{"compound": "Ge_Se defect in a free-standing 1T-PtSe2 monolayer", "method": "HSE06", "remark": "a charge is only barely stable", "most stable charge with Fermi level in mid gap [e]": 0.00, "highest stable charge [e]": 1, "lowest stable charge [e]": -1}
{"compound": "Al substitutional at the S site of freestanding single-layer 2H-WS2", "method": "dielectric-dependent range-separated hybrid r²SCAN", "most stable charge with Fermi level in mid gap [e]": 0.00, "highest stable charge [e]": 1, "lowest stable charge [e]": -1}
{"compound": "Hf on W's site in free-standing monolayer 2H-WSe2", "method": "rev-vdW-DF2", "most stable charge with Fermi level in mid gap [e]": -1}
{"compound": "Nb on Mo's site beside O on S's site in free-standing monolayer 2H-MoS2", "method": "r²SCAN+rVV10", "most stable charge with Fermi level in mid gap [e]": -1}
{"compound": "Te_S defect in a free-standing 1T-SnS2 monolayer", "method": "rev-vdW-DF2", "remark": "a further charge may be stable", "most stable charge with Fermi level in mid gap [e]": 0.00}
{"compound": "In_Bi point defect in suspended monolayer BiOCl", "method": "r²SCAN+rVV10", "most stable charge with Fermi level in mid gap [e]": 0.00}
{"compound": "Mo adatom (on S face) on free-standing Janus 2H-MoSSe monolayer", "method": "HSE06", "most stable charge with Fermi level in mid gap [e]": 1, "highest stable charge [e]": 1, "lowest stable charge [e]": 0.00}
{"compound": "Bi adatom on a freestanding h-BN monolayer", "method": "dielectric-dependent range-separated hybrid r²SCAN", "most stable charge with Fermi level in mid gap [e]": 0.00, "highest stable charge [e]": 1, "lowest stable charge [e]": -1}
{"compound": "Ta_Mo+V_Te defect complex in free-standing 2H-MoTe2 single layer", "method": "HSE06", "most stable charge with Fermi level in mid gap [e]": -1, "highest stable charge [e]": 0.00, "lowest stable charge [e]": -1}
{"compound": "interstitial Co inside the layer in free-standing monolayer 2H-MoSe2", "method": "dielectric-dependent range-separated hybrid r²SCAN", "most stable charge with Fermi level in mid gap [e]": 0.00, "highest stable charge [e]": 1, "lowest stable charge [e]": -1}
{"compound": "F_S defect in a free-standing 1T-ZrS2 monolayer", "method": "HSE06", "most stable charge with Fermi level in mid gap [e]": 1, "highest stable charge [e]": 1, "lowest stable charge [e]": 0.00}
{"compound": "Ta_Hf defect in a free-standing 1T-HfS2 monolayer", "method": "rev-vdW-DF2", "most stable charge with Fermi level in mid gap [e]": 1}
{"compound": "Zn_Sn point defect in suspended monolayer SnO", "method": "rev-vdW-DF2", "remark": "a further charge may be stable", "most stable charge with Fermi level in mid gap [e]": 0.00}
{"compound": "substrate-free 1L-GaSe with one adsorbed Au atom", "method": "dielectric-dependent range-separated hybrid r²SCAN", "most stable charge with Fermi level in mid gap [e]": 0.00, "highest stable charge [e]": 1, "lowest stable charge [e]": -1}
{"compound": "free-standing 1T-HfSe2 monolayer with one Hf atom replaced by vanadium", "method": "r²SCAN+rVV10", "most stable charge with Fermi level in mid gap [e]": -1}
{"compound": "an adatom of O on free-standing monolayer PdS2 (pentagonal)", "method": "HSE06", "most stable charge with Fermi level in mid gap [e]": 0.00, "only stable charge [e]": 0.00}
{"compound": "Sb_In point defect in suspended monolayer InSe", "method": "HSE06", "most stable charge with Fermi level in mid gap [e]": 0.00, "highest stable charge [e]": 2, "lowest stable charge [e]": 0.00}
{"compound": "substrate-free 1L-GaS with one adsorbed K atom", "method": "HSE06", "most stable charge with Fermi level in mid gap [e]": 1, "highest stable charge [e]": 1, "lowest stable charge [e]": -1}
{"compound": "O on Se's site in free-standing monolayer GeSe (puckered)", "method": "r²SCAN+rVV10", "most stable charge with Fermi level in mid gap [e]": 0.00}
{"compound": "adatom of S on the S face on free-standing monolayer WSSe (Janus 2H)", "method": "rev-vdW-DF2", "most stable charge with Fermi level in mid gap [e]": 0.00}
{"compound": "Pt interstitial within a freestanding 1T-PtS2 monolayer", "method": "HSE06", "remark": "a further charge may be stable", "most stable charge with Fermi level in mid gap [e]": 0.00, "highest stable charge [e]": 1, "lowest stable charge [e]": -1}
{"compound": "a vacancy of Se beside a vacancy of Se in free-standing monolayer PdSe2 (pentagonal)", "method": "dielectric-dependent range-separated hybrid r²SCAN", "most stable charge with Fermi level in mid gap [e]": 0.00, "highest stable charge [e]": 1, "lowest stable charge [e]": -1}
{"compound": "N replacing one S atom in isolated 1L puckered GeS", "method": "rev-vdW-DF2", "most stable charge with Fermi level in mid gap [e]": -1}
{"compound": "Zn replacing one Sn atom in isolated 1L puckered SnS", "method": "r²SCAN+rVV10", "most stable charge with Fermi level in mid gap [e]": 0.00}
{"compound": "W on an outer site of N in free-standing monolayer WSi2N4", "method": "HSE06", "most stable charge with Fermi level in mid gap [e]": 0.00, "highest stable charge [e]": 0.00, "lowest stable charge [e]": -1}